HSE06 gives Ba4TiIr2O12 in R-3m a computed band gap of 1.83 eV.